Calculated properties

Task: estimate the transition-state theory on HSE06-D3(BJ)//r2SCAN+rVV10 result for the reaction MoCl5 → MoCl4* + Cl* (opening one of the surface's Si-O bonds) on (101)-oriented α-cristobalite SiO2 capped with 4.9 Cl atoms per nm² of surface (surface cell area 1.63 nm², p = 10 Pa) (remark: r2SCAN+rVV10 missed its lab check on sticking probabilities; a lower path may exist; with estimated vibrations).
Answer: log k (base 10, k in s⁻¹) for the surface reaction from the adsorbed state at 250 °C -19.9

Q: What does transition-state theory on rev-vdW-DF2//r2SCAN+rVV10 give for the reaction [C4H9S]* + HfCl4 → Cl* + [C4H9S]HfCl3 at a full inhibitor layer of butanethiol (bound by BuSH → C4H9S* + ½ H2; 6.5 per nm²) on NiAl (110), bare (surface cell area 0.92 nm², p = 10 Pa) (remark: not checked against measurements; a higher saddle may lie on the way; an inhibitor lifts off the surface, over an unknown barrier; an unconfirmed saddle; the separated products may be too high; with estimated vibrations)?
A: The log10 of the net rate per site in s⁻¹ at 150 °C, ignoring competing reactions is -14.2, the log10 of the net rate per site in s⁻¹ at 250 °C, ignoring competing reactions is -11.5 and the log10 of the net rate per site in s⁻¹ at 350 °C, ignoring competing reactions is -9.7.

Q: What does HSE06-D3(BJ)//r2SCAN+rVV10 give for the reaction O-H* + LaCp3 → O-La(C5H5)2* + CpH (LaCp3 = tris(cyclopentadienyl)lanthanum) at a full inhibitor layer of aniline (bound by aniline + OH* → C6H6N* + H2O; 4.2 per nm²) on amorphous HfO2 with 6.7 OH per nm² (1.19 nm² cell) (remark: not checked against measurements; a surface atom is drawn up, over an unknown barrier; one patch of a glass that a learned potential made)?
A: The reaction energy from the separated reactants to the adsorbed products is 1.26 eV and the ΔE_rxn (separated reactants → separated products) is 1.80 eV.

Task: estimate the r2SCAN+rVV10 result for MoCl5 adsorbed on bare β-Mo2N(001) (in-plane cell area 1.44 nm²) (remark: not checked against measurements; r2SCAN+rVV10's magnetism here may be an artefact; the slab has a lower form).
Answer: adsorption energy for molecular (undissociated) adsorption, negative if favourable -7.24 eV

Task: estimate the transition-state theory on optB88-vdW//r2SCAN+rVV10 result for the reaction Ru(EtCp)2 → C14H17Ru* + H* (by C-H scission, on the surface's metal atoms; Ru(EtCp)2 = bis(ethylcyclopentadienyl)ruthenium) on bare tetragonal W2N(001), of the β-Mo2N type (1.46 nm² cell, gas at 10 Pa) (remark: r2SCAN+rVV10 missed its lab check on sticking probabilities; crowded by its periodic images; its electronic state is in doubt; the slab has a lower form).
Answer: log10(k_rev/s⁻¹) at 250 °C 6.6 and log10 of the reactive sticking probability at 250 °C 0.0

Q: What does transition-state theory on r2SCAN+rVV10 give for MoCl5 adsorbed on a full inhibitor layer of butanethiol (bound by BuSH → C4H9S* + ½ H2; 5.6 per nm²), less one molecule per cell, on clean Cu(110) (surface cell area 1.08 nm², p = 10 Pa) (remark: not checked against measurements; it binds more strongly between the inhibitors; the adsorbed precursor is ionized, so this holds only at about one per cell; with estimated vibrations)?
A: The log10 of the equilibrium fractional coverage of the molecular (non-dissociated) precursor state at 400 °C, ignoring its reactions is -1.7.

Q: What does transition-state theory on r2SCAN+rVV10 give for the reaction OH* + aniline → NHPh* + H2O on OH/H-terminated Si0.5Ge0.5(100) (Si-OH and Ge-H on every dimer, alternating from side to side along the row) (surface cell area 1.22 nm², p = 10 Pa) (remark: not checked against measurements; one random arrangement of the alloy)?
A: The log10 of the prefactor of desorption of the gaseous product in s⁻¹ at 250 °C is 16.0.

Task: estimate the transition-state theory on optB88-vdW//r2SCAN+rVV10 result for tricarbonyl(trimethylenemethane)ruthenium adsorbed on a full inhibitor layer of acetone (bound by acetone → C3H5O* + ½ H2; 4.4 per nm²), less one molecule per cell, on clean Ru(0001) (surface cell area 1.57 nm², p = 10 Pa) (remark: not checked against measurements; it binds more strongly between the inhibitors; with estimated vibrations).
Answer: log10 of the equilibrium fractional coverage of the molecular (non-dissociated) precursor state at 250 °C, ignoring its reactions -5.3

Task: estimate the transition-state theory on optB88-vdW//r2SCAN+rVV10 (no better than guessing on published processes) result for the initial uptake of Co(CO)3(NO) with no inhibitor on Cu(111) (bare) versus SiOCH, represented by methylated amorphous SiO2 with 2.8 Si–CH3 and 1.4 OH per nm² (precursor supplied at 10 Pa) (remark: r2SCAN+rVV10 missed its lab check on sticking probabilities; first steps on ideal surfaces, not a film's selectivity; one patch of a glass that a learned potential made; the limits are for a further step that takes 1 s or no time; the slab may have a lower form; this approach missed its lab check on selectivity).
Answer: lower bound on log10 of the ratio of uptake rates, Cu(111) to SiOCH, at 350 °C 2.7

Task: estimate the r2SCAN+rVV10 result for Mo(CO)6 adsorbed on a full inhibitor layer of diethyl sulfide (bound by Et2S → C2H5S* + C2H5*; 2.6 per nm²), less one molecule per cell, on clean Mo(110) (in-plane cell area 1.54 nm²) (remark: not checked against measurements; the adsorbed molecule has taken so much charge that it has all but reacted; the inhibitors move aside, over an unknown barrier; the reference layer relaxed to a lower form).
Answer: adsorption energy for molecular (undissociated) adsorption, negative if favourable -4.14 eV

Q: What does transition-state theory on optB88-vdW//r2SCAN+rVV10 give for the reaction Hf(NMe2)4 → C8H23HfN4* + H* (by C-H scission; Hf(NMe2)4 = tetrakis(dimethylamido)hafnium) at a full inhibitor layer of aniline (bound by aniline → C6H6N* + H*; 3.6 per nm²), less one molecule per cell, on CoSi2(111) (bare, Si-Co-Si termination) (surface cell area 1.10 nm², p = 10 Pa) (remark: not checked against measurements; an unconfirmed saddle; assumes that the H is carried off; with estimated vibrations)?
A: The log10 of the net rate per site in s⁻¹ at 150 °C, ignoring competing reactions is -7.8, the log10 of the net rate per site in s⁻¹ at 250 °C, ignoring competing reactions is -8.0 and the log10 of the net rate per site in s⁻¹ at 350 °C, ignoring competing reactions is -8.1.

Q: What does transition-state theory on optB88-vdW//r2SCAN+rVV10 give for HfCl4 adsorbed on a full inhibitor layer of pinacolborane (bound by HBpin → BC6H12O2* + ½ H2; 2.7 per nm²), less one molecule per cell, on clean W(110) (in-plane cell area 1.48 nm²) (remark: not checked against measurements; the inhibitors move aside, over an unknown barrier; with estimated vibrations)?
A: The Arrhenius E_des for intact molecular desorption at 250 °C is 2.74 eV, the log10 of the rate constant for non-dissociative desorption in s⁻¹ at 150 °C is -14.3, the log10 of the rate constant for non-dissociative desorption in s⁻¹ at 250 °C is -8.1 and the log10 of the rate constant for non-dissociative desorption in s⁻¹ at 350 °C is -3.9.